monoclinic VTlCl6 [C2/c] by r2SCAN+rVV10 → modulus of rigidity 10 GPa, elastic modulus (E) 26 GPa
hexagonal WScC2 [P63/mmc] by DFT-r2SCAN → modulus of rigidity 60 GPa, elastic modulus (E) 167 GPa